According to r2SCAN meta-GGA, Sr₃CaGa₂ in #71 has a second-order elastic constant C11 of 32.8 GPa, a second-order elastic constant C12 of 12.1 GPa, a second-order elastic constant C13 of 17.0 GPa, a second-order elastic constant C22 of 33.3 GPa, a second-order elastic constant C23 of 18.3 GPa and a second-order elastic constant C33 of 48.9 GPa.
At the r2SCAN meta-GGA level, Ag₅Al₂ in #12 shows a second-order elastic constant C44 of 49.7 GPa, a second-order elastic constant C55 of 25.1 GPa, a second-order elastic constant C66 of 48.9 GPa, a second-order elastic constant C15 of -24.5 GPa, a second-order elastic constant C25 of 6.3 GPa and a second-order elastic constant C35 of 16.8 GPa.
At the r2SCAN+rVV10 level, H₃PO₄ in #14 shows a second-order elastic constant C44 of 16.6 GPa, a second-order elastic constant C55 of 17.0 GPa, a second-order elastic constant C66 of 11.9 GPa, a second-order elastic constant C15 of 6.4 GPa, a second-order elastic constant C25 of -0.5 GPa and a second-order elastic constant C35 of 6.5 GPa.
According to r2SCAN+rVV10, Al4SnTe7 in Pmn21 has a second-order elastic constant C44 of 10.6 GPa, a second-order elastic constant C55 of 11.1 GPa and a second-order elastic constant C66 of 10.0 GPa.